Simulation summary

CdI2, sheet by PBEsol+D3 => calculated smallest direct gap 2.656 eV
ScPb2TaSe6 (Fm-3m) by r²SCAN => volume 26.8 Å³ per atom
monoclinic ordered Hf0.5Ti0.5N (C2/m) by GGA-PBEsol => density of states within about 0.2 eV of the Fermi level 0.391 states/eV per atom
orthorhombic GeSn8C (Imm2) by MACE-MPA-0 (machine-learned potential) => lowest optical phonon at the zone centre (negative if imaginary) 17.37 cm⁻¹
tetragonal ordered Rb0.6Na0.4Br (I4/mmm), at a pressure of 8 GPa by SCAN => calculated smallest direct gap 5.157 eV
rhombohedral ordered Cd0.5Hg0.5S0.5Se0.5 (R3m) by PW91 => volume 28.4 Å³ per atom
CsCl-type nickel monoaluminide, uniaxial strain ε = -1.6% along [001] by WC => density of states within about 0.2 eV of the Fermi level 0.421 states/eV per atom, mean Fermi velocity 7.302 10⁵ m/s
monoclinic CuAlMo2Se8 (P2) by GGA-PBE => density of states within about 0.4 eV of the Fermi level 0.604 states/eV per atom
orthorhombic ordered Cd0.5Zn0.5Sn2O5 (Amm2), (010) in-plane biaxial strain of +2% by MACE-MPA-0 (machine-learned potential) => energy relative to the unstrained cell 7.033 meV/atom, mean in-plane stress, positive in tension 3.940 GPa
tetragonal H4InNF4 (I4/mcm) by LDA => energy of formation -1.75 eV per atom
tetragonal ordered ZrGa1.5Al1.5 (P-4m2) by r²SCAN => density of states within about 0.2 eV of the Fermi level 0.443 states/eV per atom
rhombohedral ordered SnZr0.5Hf0.5O3 (R3m) by GGA-PBEsol => lowest optical phonon at the zone centre (negative if imaginary) 61.60 cm⁻¹
trigonal CdHgZnSe3 (P3m1) by MACE-MPA-0 (machine-learned potential) => energy of formation -0.50 eV per atom
monoclinic HfTaC2 (Cm), using the HfZrC2 cell parameters by GGA-PBEsol => density of states within about 0.4 eV of the Fermi level 0.274 states/eV per atom
monoclinic YGa2Al2N5 (Cm) by r²SCAN (remark: doubtful: it includes the strain energy of another functional's geometry) => energy of formation -0.96 eV per atom
rhombohedral Y6FeCo3Ni14 (R3m) by GGA-PBE => largest spin moment on one atom 2.580 μB